Calculated properties

An O atom (bonded to 1 In, 1 Ga and 1 Zn at 1.87 to 2.10 Å) in low-density non-crystalline InGaZnO4 (mass density 5.24 g/cm³) (quenched sample no. 1, free of defects) was studied in HSE06 on r2SCAN geometries (remark: such values missed their lab check; a learned potential made the glass), where its ¹⁷O quadrupolar coupling constant C_Q equals 5.06 MHz.